{"compound": "nickel monoaluminide", "space_group": "Pm-3m, no. 221", "system": "random distribution of Pt on the Ni sublattice, c = 6.1/100 per lattice site, or 12% relative to Ni sites only", "method": "PBEsol", "root-mean-square displacement of atoms from their ideal lattice positions [angstrom]": 0.06, "max. principal strain vs. ideal crystal of equal volume, any cell, ±2 % points [%]": 0.2}